First-principles data

m-hafnia, nearest-neighbor Al<sub>Hf</sub>–In<sub>Hf</sub> pair, charge -1, spin 1/2, about C1 symmetry, nucleus: Hf with 7 O at 2.03 to 2.29 Å, 2.13 Å from the atom with the most spin by DFT-HSE06 (remark: this charge is never the stable one; the isotropic part lacks core polarization) -> A<sub>iso</sub>(¹⁷⁷Hf) -24.1 MHz, ¹⁷⁷Hf anisotropic hyperfine parameter b (A∥ = a + 2b) 0.72 MHz